Calculated properties

## CuC2NH2Br [P-1], (010) plane strained biaxially by -2.4%
r2SCAN+D3(BJ) results
remark: without LO-TO splitting
maximum zone-center phonon frequency (no LO-TO splitting): 3193 cm⁻¹

## Pb3Pt4Ti4Si [Amm2]
DFT-PBEsol results
remark: without LO-TO splitting
maximum zone-center phonon frequency (no LO-TO splitting): 323 cm⁻¹